First-principles data

An O atom (bonded to 1 In, 1 Ga and 1 Zn; 3.31 Å from the defect) at an O vacancy holding one H (charge -1; as H on metal; the missing O was bonded to 2 In, 1 Ga and 1 Zn; nearest metals In at 1.3 Å, In at 2.1 Å, Ga at 2.3 Å, Zn at 2.7 Å and Ga at 3.4 Å) in a-InGaZnO₄ cooled at a rate of 3 × 10¹² K/s was studied in HSE06 on r2SCAN geometries (remark: such values missed their lab check; a learned potential made the glass; metals trap two of the electrons, and in HSE06 such forms are almost never as stable as charge +1), where its quadrupole coupling C_Q of ¹⁷O equals 4.42 MHz.